First-principles data

tetragonal ThGaSi (space group I-4m2) was studied in r²SCAN+D3(BJ)-ATM, where its ΔHf equals -0.67 eV per atom. tetragonal Co2NiAl (space group I4/mmm) was studied in PET-OMat-S (machine-learned potential), where its ΔHf equals -0.25 eV per atom. monoclinic VSnSe4 (space group P2/m) was studied in vdW-DF-cx (remark: doubtful: it includes the strain energy of another functional's geometry), where its ΔHf equals -0.49 eV per atom. CuAg2TeS3I (space group Cm) was studied in GGA-PBE, where its ΔHf equals -0.10 eV per atom. Within GGA-PBEsol, SrZn2Sb2 (space group P-3m1) is found to have a ΔHf of -0.47 eV per atom. hexagonal MoSiC2 (space group P63mc) was studied in MACE-MPA-0 (machine-learned potential), where its ΔHf equals 0.13 eV per atom. hexagonal WMo6C7 (space group P-6m2) was studied in SCAN (remark: doubtful: it includes the strain energy of another functional's geometry), where its ΔHf equals -0.15 eV per atom. orthorhombic HfTiZr2Nb2N6 (space group Amm2) was studied in GGA-PBEsol, where its ΔHf equals -1.67 eV per atom. Within WC, YScInN3 (space group C2/m) (remark: doubtful: it includes the strain energy of another functional's geometry) is found to have a ΔHf of -1.19 eV per atom. Within GGA-PBE, cubic calcium hexaboride (space group Pm-3m) is found to have a ΔHf of -0.41 eV per atom. Experiment gives it a formation enthalpy of -28.6 kcal/mol (298 K). Within MS2, trigonal WMoPt3Al7 (space group P312) (remark: doubtful: it includes the strain energy of another functional's geometry) is found to have a ΔHf of -0.40 eV per atom. TaNb3 (space group Fm-3m) was studied in PET-OMAD-S (machine-learned potential), where its ΔHf equals 0.00 eV per atom. rhombohedral IGZO (space group R3m) was studied in GGA-PBE, where its ΔHf equals -1.62 eV per atom. monoclinic In3Ga3AsP5 (space group Cm) was studied in PBE+D3(BJ) (remark: doubtful: it includes the strain energy of another functional's geometry), where its ΔHf equals -0.26 eV per atom. Within PET-OMat-S (machine-learned potential), monoclinic Ge2BiSbTe5 (space group Cm) is found to have a ΔHf of -0.10 eV per atom. Within r²SCAN+D3(BJ), monoclinic Ga3Al3Sb3BiAs2 (space group Cm) (remark: doubtful: it includes the strain energy of another functional's geometry) is found to have a ΔHf of -0.24 eV per atom.